Simulation summary

With DFT (PBE), we obtain for CrVO4-type PVO4 (uniaxial [100] strain of -1.2%) (remark: not the ground state) a longest distance from V to its first shell of neighbours of 2.105 Å and a mean transverse strain of 0.489 %.
With DFT (PBEsol), we obtain for Ba2FeVO6 (space group Pmm2, no. 25) (biaxial ε∥ = -1.5%, (100) plane) a longest distance from V to its first shell of neighbours of 1.947 Å and a strain normal to the (100) plane of 1.040 %.
Calculations on TaVMoO8 (space group Cm, no. 8) (uniaxial [001] strain of +2%) with r2SCAN meta-GGA yield a longest distance from V to its first shell of neighbours of 1.721 Å and a mean transverse strain of -0.372 %.
Calculations on WVO4 (space group Cmmm) with DFT-LDA yield a longest distance from V to its first shell of neighbours of 1.920 Å.
Calculations on TaVN2 (space group Imm2, no. 44) (uniaxial [010] strain of -3%) with DFT (PBE) yield a longest distance from V to its first shell of neighbours of 2.199 Å and a mean transverse strain of 0.544 %.
Calculations on VWSi4 (space group C2/m) (+3% biaxial strain in the (001) plane) with DFT (PBE) yield a longest distance from V to its first shell of neighbours of 2.703 Å and a strain normal to the (001) plane of -1.799 %.
Calculations on Ti3VO8 (space group C222, no. 21) (uniaxial [100] strain of -1%) with DFT (PBEsol) yield a longest distance from V to its first shell of neighbours of 1.949 Å and a mean transverse strain of 0.443 %.
With DFT (PBE), we obtain for NbVP2 (space group Imm2, no. 44) (biaxial ε∥ = -4.5%, (001) plane) a longest distance from V to its first shell of neighbours of 2.387 Å and a strain normal to the (001) plane of 5.016 %.
Calculations on TaVO5 (space group Pnma, no. 62) (biaxial ε∥ = -2.4%, (001) plane) with r2SCAN meta-GGA yield a longest distance from V to its first shell of neighbours of 1.722 Å and a strain normal to the (001) plane of 2.879 %.
With DFT (PBE), we obtain for ScVGe4 (space group F222, no. 22) a longest distance from V to its first shell of neighbours of 2.936 Å.